rhombohedral Ag2 Mn1 O6 W1 (R3) by SevenNet-0+D3(BJ) (machine-learned potential) -> lowest optical phonon at the zone centre (negative if imaginary) 75.95 cm⁻¹
rhombohedral Al1 Ga1 In5 P7 (R3m) by SOGGA (remark: doubtful: it includes the strain energy of another functional's geometry) -> energy of formation -0.21 eV/atom